Computed values

Task: estimate the PBEsol result for Si: silicon with 1 C, 1 F and 1 H added, and 3 Si removed, in charge state −1, structure 0cfb68.
Answer: energy from the start -2.69 eV

Q: What does PBEsol give for HfO2: polar orthorhombic HfO2 with 1 La and 1 Zr added, and 2 Hf and 1 O removed, in charge state −2, structure 18ab95?
A: The energy from the start is -0.46 eV.